First-principles data

monoclinic TaNb2Se5 (Cm, #8) by r²SCAN+rVV10 -> density ρ 7.72 g/cm^3, energy above the lowest-energy combination of other phases 6 meV/atom, energy of cohesion 5.43 eV per atom, N(EF) 0.05 per eV per atom
orthorhombic Ga2TaO5 (Pna21, #33) by r2SCAN -> density ρ 7.05 g/cm^3, energy above the lowest-energy combination of other phases 28 meV/atom, energy of cohesion 5.91 eV per atom
GdGaO2 (R-3m) by r2SCAN -> density ρ 6.17 g/cm^3, energy above the lowest-energy combination of other phases 263 meV/atom, energy of cohesion 5.66 eV per atom, N(EF) 0.07 per eV per atom
rhombohedral BiFeO3 (R3c) by r²SCAN+U+rVV10 -> density ρ 8.42 g/cm^3, energy above the lowest-energy combination of other phases -6 meV/atom; vs lab value: density = 8.4 g/cm³
monoclinic Ni2Sb2Te5 (C2/m, #12) by r²SCAN+rVV10 -> density ρ 7.20 g/cm^3, energy above the lowest-energy combination of other phases 51 meV/atom, energy of cohesion 3.26 eV per atom, N(EF) 0.41 per eV per atom
tetragonal Mg2FePdGe2 (P4/nmm, #129) by r2SCAN -> density ρ 5.79 g/cm^3, energy above the lowest-energy combination of other phases 85 meV/atom, N(EF) 0.50 per eV per atom
triclinic Mg7Mn2V3O12 (P-1, #2) by r²SCAN+U -> density ρ 4.43 g/cm^3, energy above the lowest-energy combination of other phases 33 meV/atom
monoclinic LiCuFeNbO5 (C2, #5) by r2SCAN -> density ρ 4.73 g/cm^3, energy above the lowest-energy combination of other phases 74 meV/atom, energy of cohesion 5.45 eV per atom
tetragonal V5B4 (I4/mmm, #139) by r2SCAN -> density ρ 5.68 g/cm^3, energy of cohesion 6.13 eV per atom, N(EF) 0.263 per eV per atom
tetragonal Sr2NiFeN2 (P42/mnm, #136) by r2SCAN -> density ρ 5.13 g/cm^3, energy of cohesion 4.35 eV per atom, N(EF) 0.23 per eV per atom
TiAu6 (Pnma) by r2SCAN -> density ρ 16.98 g/cm^3, energy above the lowest-energy combination of other phases 11 meV/atom, energy of cohesion 3.81 eV per atom, N(EF) 0.37 per eV per atom
triclinic CuIn3Si2 (P-1, #2) by r2SCAN -> density ρ 5.86 g/cm^3, energy above the lowest-energy combination of other phases 51 meV/atom, energy of cohesion 3.39 eV per atom, N(EF) 0.24 per eV per atom